Calculated properties

Calculations on the (0 0 1) facet of PbF2 (P4_12_12) (12.1 Å film) with DFT-PBEsol yield a calculated electronic band gap of 4.15 eV. In experiments on bulk PbF2 (CaF2 type, Fm-3m), the band gap is 5.0 eV (approximate).
With HSE06@PBE, we obtain for the (10-10) facet of Al5GaN6 (P31m) (14.1 Å film) a calculated lowest direct bandgap of 4.244 eV.
Calculations on the (1 0 0) facet of ThOSe (P4/nmm) (6.0 Å film) with DFT (LDA) yield an ionization energy of 4.97 eV.
Calculations on Ga5PAs4 (R3m) with LDA (VWN) yield a calculated largest Eg near the Fermi energy of 0.463 eV and a calculated ε(lowest unoccupied) − ε(highest occupied) of 0.463 eV. When GaP0.2As0.8 (alloy, F-43m) is measured, the band gap is 1.67 eV (polycrystal, 1e+17 carriers per cm³, 300 K, direct, electroreflectance).